DFT results

dimerized Si(100) (2×1) with a monolayer of Cl, one on each dimer atom, O atom (in Cl2MoO2; bonded to Mo, and to Si of the surface) of reacted MoO2Cl2 (turned into Cl3MoO2 (with Cl from the slab, on Si)), θ = 0.85 nm⁻²
functional: r2SCAN on r2SCAN+rVV10 geometries
remark: other products may be lower; less sure, as electrons probably drifted into a level that the hole pulls down
Bader charge of O (with the core hole, counting its charge): -0.84 e
adsorbate's gain of Bader electrons with the core hole (which overstates the charge transfer): 0.45

AlHI on Al-terminated Al₃Ti(110)
functional: optB88-vdW//rev-vdW-DF2
remark: the same calculation in rev-vdW-DF2 missed its lab check
formation energy (against Al(s) and HI(g)): -2.02 eV